First-principles data

Te-I, (0001) face, film thickness 13.9 Å / GGA-PBEsol (remark: doubtful: it includes the strain energy of another functional's geometry) / surface energy 0.5 J/m2